r2SCANh run on 2H-Si0.5Ge0.5, at p = 4 GPa finished: calculated smallest valence-to-conduction band gap at the same k-point = 1.416 eV
r2SCAN+D3(BJ) run on monoclinic Br2I2MnPb (C2/m, no. 12) (remark: doubtful) finished: m_h* (harmonic average over directions) = 0.633 m_e
LDA run on tetragonal ordered AgBr0.5I0.5 (P4_2cm, no. 101) finished: calculated smallest valence-to-conduction band gap at the same k-point = 1.713 eV
PBEsol run on tetragonal CuHfRuSi2 (I-4m2, no. 119), +2.25% biaxial strain parallel to (001) finished: mean atomic volume = 14.7 A^3/atom